First-principles data

| Crystal | Space group | Theory | Remark | Energy relative to the composition-weighted average of In2Ge2O7 and In2Sn2O7 in their C2/m forms [meV atom⁻¹] |
|---|---|---|---|---|
| In2SnGeO7 | Cm, No. 8 | PBEsol+D3(BJ) | doubtful: it includes the strain energy of another functional's geometry | -7.007 |